| compound | symmetry | functional | lattice parameter a [angstrom] | lattice constant b [angstrom] | c-axis lattice parameter [angstrom] |
|---|---|---|---|---|---|
| NaAgCr3O7 | No. 69 | PBE+U | 5.800 | 11.37 | 16.68 |